According to DFT (r2SCAN), MgCo₆Ge₆ (space group P6/mmm, hexagonal) (r²SCAN geometry) has an a-axis ρ₀λ figure of merit in the constant-mean-free-path approximation of 55.4 ×10⁻¹⁶ Ω m², a product of bulk resistivity and electron mean free path for current along c, with constant mean free path of 6.87 ×10⁻¹⁶ Ω m² and a ρ×λ figure of merit (constant mean free path, from the isotropic average of the conductivity tensor) of 16.5 ×10⁻¹⁶ Ω m². According to r2SCAN+rVV10 on rescaled rev-vdW-DF2 geometries, substitutional Sb at the Si site 4.2 Å below the Ru/Si-terminated CsCl-type RuSi(110) surface (remark: the same calculation in rev-vdW-DF2 missed its lab check on pure metals) has a formation energy of substitutional Sb at the Si site relative to SbH₃(g) − 3/2 H₂(g) and Si(s) of 1.38 eV. According to r2SCAN+rVV10, GeBr₄ on hydroxylated α-cristobalite SiO₂(101) with 4.9 Q3 silanols per nm² (molecularly adsorbed at 0.61 per nm²) has a q_ads (Bader, net) of 0.06 e and a vacuum level shift upon adsorption of -0.28 eV. At the RPBE level, atomic N adsorbed on bare W(110) (coverage 0.88 per nm²) shows a shortest N(adsorbate)-W(surface) bond length of 1.97 angstrom. At the ωB97M-V//ωB97X-D3(BJ) level, the gas-phase dissociation LaCl2(SMe)⁺ (rearranged) → LaCl2 + SMe⁺ (remark: not checked against measurements) shows a dissociation energy D_0 of 4.68 eV. At the transition-state theory on rev-vdW-DF2//r2SCAN+rVV10 level, the reaction O-H* + ZnEt2 → O-ZnEt* + C2H6 (first ligand exchange) on hydroxylated anatase TiO₂(001) with 4.7×10¹⁴ cm⁻² terminal OH groups (lateral cell area of 1.28 nm²) (remark: r2SCAN+rVV10 missed its lab check on barriers) shows a log10 of the rate constant in s⁻¹ from the adsorbed state at 100 °C of 9.6, a log10 of the rate constant in s⁻¹ from the adsorbed state at 200 °C of 10.2, a log10 of the rate constant in s⁻¹ from the adsorbed state at 300 °C of 10.5 and a log10 of the rate constant in s⁻¹ from the adsorbed state at 400 °C of 10.8. At the r2SCAN ΔSCF level, gallium on the hafnium site in HfZrO₄ (space group Pc, monoclinic) (polar orthorhombic phase, Hf and Zr in alternate (001) planes, charge -1, atom: O with 1 Ga at 2.10 Å, 2 Zr at 2.11 to 2.26 Å and 1 Hf at 2.29 Å, 2.1 Å from the defect) (remark: such values missed their lab check) shows a ΔEB(O 1s) relative to the same site in the perfect lattice of -0.47 eV, an O 1s core-level binding energy shift relative to the average over O sites in the perfect crystal of -0.25 eV, an O 1s initial-state CLS vs. the equivalent site in defect-free bulk of -0.32 eV and a final-state contribution to the O 1s core-level shift relative to the same site in the perfect crystal of -0.15 eV. At the ωB97M-V//ωB97X-D3(BJ) level, the gas-phase ligand exchange TiI4 + TiCl4 → TiClI3 + TiCl3I shows a κ_Eck at 100 °C for the highest-lying TS of 1, a κ_Eck at 200 °C for the highest-lying TS of 1, a κ_Eck at 300 °C for the highest-lying TS of 1 and a κ_Eck at 400 °C for the highest-lying TS of 1. At the HSE06 on r2SCAN+rVV10 geometries level, yttrium-doped tetragonal ZrO₂ (space group P42/nmc) with Y on 6.25% of its cation sites and compensating vacancies on 1.56% of its O sites (film constrained in plane to the (111) net of the polar phase, biaxially strained by +1%, own lowest-energy orientation, alloy modeled by one Zr₃₀Y₂O₆₃ SQS) (remark: the same calculation in r2SCAN+rVV10 missed its lab check) shows a ΔE relative to the polar Pca2_1 film of 4.7 meV per formula unit. At the DFT (PBEsol) level, a (110) superlattice of rutile TiO2 and SnO2 (2 and 1 cation planes in turn, stress-free, space group P2/m) (remark: not checked against measurements; the rutile cell can't hold a distortion that may lower it) shows a lowest optical phonon frequency at q = 0 (36-atom cell, no non-analytic correction) of 41 cm⁻¹ and a highest Γ-point optical phonon frequency (36-atom cell, without LO-TO splitting) of 796 cm⁻¹. According to r2SCAN on r2SCAN+rVV10 geometries, a polar o-phase (Pca21) ZrO₂ (011) film with 8 layers of metal ions and vacuum on both sides (polar axis along c, 1 × (O → 2 F) per face per 38 Å² cell, face polarity as cut) (remark: not checked against measurements) has an energy of the uncleaved crystal above the bulk monoclinic phase (space group P21/c) of 50.0 meV per cation. According to ωB97M-V//ωB97X-D3(BJ), MoH₂⁻(g) → MoH(g) + H⁻(g) (remark: not checked against measurements) has a dissociation energy D_0 of 2.69 eV. According to r2SCAN with a full core hole, an O atom (neighbours Ga at 1.88 Å (which has 4 O), Ga at 1.89 Å (3 O), Ga at 1.92 Å (4 O); 3.01 Å from the defect) at an O vacancy (charge 0; the missing O was bonded to 1 In and 2 Ga; nearest metals Ga at 1.7 Å, In at 1.9 Å, Ga at 2.4 Å, In at 3.3 Å and Ga at 3.4 Å) in melt-quenched amorphous InGaZnO₄ (quench rate 3 K/ps) (remark: such values missed their lab check; a learned potential made the glass) has an O K-edge absorption onset shift relative to the same atom without the defect of -0.36 eV and an O K-edge absorption centroid shift relative to the same atom without the defect of 0.39 eV. At the rev-vdW-DF2//r2SCAN+rVV10 level, the reaction O-[C4H12NSi]* + Hf(OtBu)4 → O-Hf(OtBu)3* + [C4H12NSi]OtBu (Hf(OtBu)4 = tetrakis(tert-butoxo)hafnium) at a full inhibitor layer of bis(dimethylamino)dimethylsilane (bound by SiMe2(NMe2)2 + H* → SiC4H12N* + C2H7N; 1.7 per nm²), less one molecule per cell, on amorphous HfO₂ with 6.7×10¹⁴ OH/cm² (slab cell with a surface area of 1.19 nm²) (remark: not checked against measurements; from a constrained structure, not a true saddle; one patch of a glass that a learned potential made) shows an apparent barrier (transition state vs. separated reactants) of 0.25 eV. At the DFT (PBEsol) level, nickel displaced off-center from the titanium lattice site in TiSi₂ (space group Cmcm, orthorhombic) (remark: not checked against measurements) shows a formation energy above that of the most favorable Ni site, at the Ti-rich extreme where the formation energy of a native defect falls to zero of 3.42 eV, a formation energy above that of the most favorable Ni site, at the Si-rich extreme where the formation energy of a native defect falls to zero of 0.00 eV and a formation energy relative to the most stable Ni site, at the midpoint of the chemical potential range of 1.53 eV. According to r2SCAN+rVV10, the reaction OH* + phenol → OPh* + H2O on amorphous Al₂O₃ with 7.2×10¹⁴ OH/cm² (slab cell with a surface area of 1.11 nm²) (remark: not checked against measurements; one patch of a glass that a learned potential made; other bonds change too; the slab has a lower form) has a ΔE_rxn (separated reactants → separated products) of -0.56 eV and a ΔE_des (gaseous product) of 0.24 eV.